Computed values

Formula & Space group & Functional & Result & expt. \\
\hline
GeLaPt & Imm2, No. 44 & DFT (r2SCAN) & imaginary part of the dielectric constant due to interband transitions at 0.5 eV 22; imaginary part of the dielectric constant due to interband transitions at 0.75 eV 30; imaginary part of the dielectric constant due to interband transitions at 1 eV 22; imaginary part of the dielectric constant due to interband transitions at 1.25 eV 25; imaginary part of the dielectric constant due to interband transitions at 1.5 eV 20; imaginary part of the dielectric constant due to interband transitions at 2 eV 15 & - \\
Mg2Sr3Zn4 & C2/m, No. 12 & DFT (r2SCAN) & Zn 3d electron count per atom (filled states) 10; centroid of the occupied Zn 3d PDOS (EF = 0) -7.30 eV & - \\
Nb2Se9 & C2/c, No. 15 & hybrid DFT (HSE06) & calculated minimum direct energy gap 1.45 eV; calculated band gap with SOC 1.39 eV & - \\
Ga11NO15 & P1, No. 1 & DFT (r2SCAN) & C11 336 GPa; C12 88.4 GPa; C13 160 GPa; C22 364 GPa; C23 163 GPa; C33 266 GPa & - \\
AcMo2O8Rb & P4/nnc, No. 126 & DFT (r2SCAN) & minimum molybdenum–oxygen bond distance d_min 1.77 Å; minimum actinium–oxygen bond distance d_min 2.59 Å; minimum rubidium–oxygen bond distance d_min 3.08 Å & - \\
Ag2EuGeSe4 & I222, No. 23 & r2SCAN+U & average europium spin moment with its induced spin polarisation included 6.99 μB & - \\
gold(II) sulfate (AuSO4) & Pbca, No. 61 & r2SCAN+rVV10 & mean Bader charge on gold atoms 1.00 e; mean Bader charge on sulfur atoms 4.02 e; mean Bader charge on oxygen atoms -1.25 e & - \\
H2LiPSe2 & C2/m, No. 12 & r2SCAN+rVV10 shifted to the HSE06 gap & calculated blueshift of the absorption onset from the bandgap 0.73 eV; E_onset (direct absorption, α = 10/μm) 4.02 eV; direct optical absorption coefficient α at λ = 589 nm 0.00 per μm; ideal solar cell efficiency for a 0.5 μm thick absorber with direct absorption only 5.1 % & - \\
Al2AuMg8 & Immm, No. 71 & DFT (r2SCAN) & plasma energy 5.17 eV; Fermi velocity vF (rms) 7.82 ×10⁵ m/s; electrical resistivity times electron MFP 15.5 ×10⁻¹⁶ Ω m²; minimum plasma frequency 4.86 eV; ωp,max 5.36 eV; best-axis ρλ 15.0 ×10⁻¹⁶ Ω m² & - \\
Co2Fe3Sn(PO4)6 & P1 & r2SCAN+U & μ_0M_s 0.053 T; degree of spin polarisation at the Fermi energy -93 % & - \\
Na3La2UTe6 & C2/m & r2SCAN+rVV10 & CBM effective mass 0.49 m_0 & - \\
SrMgAl & C2/m & DFT (r2SCAN) & Al 3p electron count per atom (filled states) 3.3; centroid of the occupied Al 3p PDOS (EF = 0) -1.56 eV & - \\
B3 magnesium telluride & - & r2SCAN+rVV10 & shear modulus 13.2 GPa; Young modulus 35.5 GPa; transverse contraction ratio 0.35; crystallographic density Dx 3.78 g/cm^3; bulk modulus −V(∂P/∂V) 38.5 GPa; universal elastic anisotropy index 1.0 & MgTe (wurtzite, P63mc): density = 3.85 g/cm³ \\
IrPSe & Pbca, No. 61 & DFT (r2SCAN) & Ir 5d electron count per atom (filled states) 7.9; normalized first moment of the occupied Ir 5d projected density of states about the VBM -2.91 eV; P 3p electron count per atom (filled states) 3.3; normalized first moment of the occupied P 3p projected density of states about the VBM -4.16 eV; Se 4p electron count per atom (filled states) 4.3; normalized first moment of the occupied Se 4p projected density of states about the VBM -4.03 eV & - \\
La3IrBiO & P21/m & r2SCAN+rVV10 & absolute value of the nuclear quadrupole coupling constant of oxygen 0.278 MHz; highest O NQR frequency 0.079 MHz & - \\
Bi2CaCu & P4/nmm, No. 129 & r2SCAN+rVV10 & Ca 3d partial density of states at the Fermi level per eV per Ca atom 0.26; Cu 3d partial density of states at the Fermi level per eV per Cu atom 0.14; Bi 6s partial density of states at the Fermi level per eV per Bi atom 0.019; Bi 6p partial density of states at the Fermi level per eV per Bi atom 0.52 & - \\